DFT results

| Compound | Symmetry | Functional | Density of states N(E) averaged over approximately E_F ± 0.2 eV [states/eV per atom] | G_H [GPa] | Hill Young's modulus E_H [GPa] | C11 [GPa] | C12 [GPa] | C13 [GPa] |
|---|---|---|---|---|---|---|---|---|
| Co3InAl2 | P4/mmm | HSEsol | 0.250 | 123.6 | 306.2 | 361.8 | 97.31 | 132.7 |